Simulation summary

* Bi2CdF12 [P-1]: r²SCAN+rVV10 shifted to the HSE06 gap n(589 nm) at 43° from c 1.63, index of refraction at 589 nm along a principal axis tilted 40° from b 1.64, n (λ = 589 nm, E at 41° to a) 1.65
* Al12Ta [No. 204]: r2SCAN colour parameter L* 87, CIE 1976 a* coordinate 2, CIELAB yellow-blue coordinate b* -1, CIELAB chroma C* 2
* InNbRh2 [No. 225]: r2SCAN DOS at the Fermi level 0.92 per eV per atom
* CaSb2O4 [No. 12]: r²SCAN+rVV10 stiffness coefficient c46 -2.4 GPa
* Y6BiP2S3 [C2/m]: r2SCAN plasma energy 3.56 eV, r.m.s. Fermi speed 5.99 ×10⁵ m/s, λ × ρ0 24.4 ×10⁻¹⁶ Ω m², smallest principal plasma frequency 2.71 eV, max. plasma freq. 4.16 eV, product of resistivity and electron mean free path along the most favourable axis 18.7 ×10⁻¹⁶ Ω m²
* Y3RuZn [Fmmm], 99Ru Mössbauer spectrum: r2SCAN δIS (Ru, rel. to Ru metal) 0.14 mm/s, ruthenium nuclear quadrupole coupling e²Qq -0.93 mm/s, principal EFG component Vzz at the Ru site -12.1 ×10²¹ V/m², electric field gradient asymmetry η at the ruthenium nucleus 0.35
* C20H18CoN6O10 [No. 2]: r²SCAN+rVV10 Co 3d PDOS per atom integrated over occupied states 7.2, Co 3d-band center vs. VBM (occupied states) -1.85 eV, C 2p PDOS per atom integrated over occupied states 2.4, C 2p-band center vs. VBM (occupied states) -6.05 eV, O 2p PDOS per atom integrated over occupied states 4.7, O 2p-band center vs. VBM (occupied states) -5.10 eV
* C6H14O5 [No. 4]: HSE06 computed VBM–CBM gap 7.2 eV
* InLaPo2 [No. 38]: r²SCAN+rVV10 VB1–VB2 splitting 1.07 eV
* Sn12Au6Ge [No. 148]: r2SCAN Au 5d PDOS per atom integrated over occupied states 9.6, barycentre of the filled part of the Au 5d band referenced to the Fermi energy -5.34 eV, Sn 5s PDOS per atom integrated over occupied states 1.7, barycentre of the filled part of the Sn 5s band referenced to the Fermi energy -6.98 eV, Sn 5p PDOS per atom integrated over occupied states 2.5, barycentre of the filled part of the Sn 5p band referenced to the Fermi energy -3.37 eV
* SnCa3Si2O9 [No. 14]: r2SCAN average volume of calcium atoms by Bader partitioning 12.0 Å^3, average volume of tin atoms by Bader partitioning 10.2 Å^3, average volume of silicon atoms by Bader partitioning 2.8 Å^3, average volume of oxygen atoms by Bader partitioning 15.6 Å^3
* Ni3FeMo2 [No. 194]: r2SCAN colour parameter L* 84, CIE 1976 a* coordinate 1, CIELAB yellow-blue coordinate b* 0.00, CIELAB chroma C* 1